crystal & space group & method & C44 [GPa] & isotropic Poisson ratio (VRH) & polycrystalline longitudinal elastic wave velocity v_l [km s⁻¹] & shear sound speed (polycrystalline) [km s⁻¹] & elastic Debye temperature θ_D [K] \\
\hline
BaSr2ZnSi2O8 & No. 164 & MACE-MPA-0 (machine-learned potential) & 40.54 & 0.304 & 5.809 & 3.083 & 428.8 \\
Sr2AuN & No. 160 & PET-MAD-S 1.6 (machine-learned potential) & 26.77 & 0.283 & 3.612 & 1.986 & 228.3 \\
CdSnSb2 & No. 122 & r2SCAN & 27.16 & 0.295 & 3.523 & 1.899 & 192.9 \\
Ti2RhZn & Fm-3m & PBEsol & 37.39 & 0.415 & 5.230 & 1.997 & 274.9 \\